DFT results

formula, space group, case, theory, result
Ir3V, No. 221, [001] axis strained uniaxially by +3%, r2SCAN meta-GGA, lowest optical phonon at the zone centre (negative if imaginary) 91.42 cm⁻¹
BaILiO6Sr, No. 146, -, CAM-B3LYP, calculated band gap 7.34 eV
LuIn2GaO6, P-6m2, -, HSE06+BSE, refractive index at 589 nm with excitons 2.144
Ge2PdSrZn, No. 119, lattice parameters set to SrMgPdGe2 values, DFT (PBEsol), phonon-limited resistivity at 300 K 25.5 μΩ cm
O3SrZn2, No. 71, -, DD-RSH-CAM, calculated band gap 4.51 eV
CdPbSSe, No. 12, -, SevenNet-0 (machine-learned potential), bulk modulus 47 GPa
Mo3S3Se2Te, No. 156, -, rVV10+SOC, calculated band gap 0.00 eV
CHf4N2, No. 119, -, PET-MAD-S 1.6 (machine-learned potential), bulk modulus 192 GPa